Calculated properties

| compound | space group | system | functional | remark | highest zone-center phonon frequency [cm⁻¹] |
|---|---|---|---|---|---|
| SnPbSeTe | Pmc21 | - | r2SCAN+rVV10 | without LO-TO splitting | 190 |
| TlSe-type GaInTe2 | No. 140 | - | r²SCAN | without LO-TO splitting | 226 |
| CdS3TeZn3 | No. 156 | +1.5% [1-100] uniaxial strain | r²SCAN | without LO-TO splitting | 331 |
| Al2GaN3 | No. 71 | -1.6% [010] uniaxial strain | r²SCAN | without LO-TO splitting | 696 |
| BiNa3S4 | No. 121 | - | HSE | without LO-TO splitting | 336 |
| AlMo2Rh | No. 25 | - | GGA-PBEsol | without LO-TO splitting | 348 |
| BC3Ti3 | No. 123 | - | HSE | without LO-TO splitting | 1364 |
| CsKAg2O4 | C2 | -2% biaxial strain in the (001) plane | r²SCAN | without LO-TO splitting | 595 |
| BaGa3Zn | No. 119 | - | GGA-PBEsol | without LO-TO splitting | 190 |
| Ba2CuIn | No. 225 | - | HSE | without LO-TO splitting | 91 |
| Ca2NO3Ta | No. 63 | fixed Sr2TaNO3 cell | HSE | without LO-TO splitting | 1015 |
| BaCaO8Sn3 | No. 8 | - | MACE-MPA-0+D3(BJ) (machine-learned potential) | without LO-TO splitting | 603 |
| H4InNa | No. 63 | - | r²SCAN | without LO-TO splitting | 1730 |
| Al2CuKSe4 | No. 82 | - | PET-MAD-S 1.6+D3(BJ) (machine-learned potential) | without LO-TO splitting | 374 |
| BaCo2Sb2 | No. 139 | - | HSE | doubtful: it relaxed to a cell whose proportions differ from the given one's by over 8%; without LO-TO splitting | 198 |
| NaScTe2 | No. 113 | - | DFT-LDA | without LO-TO splitting | 264 |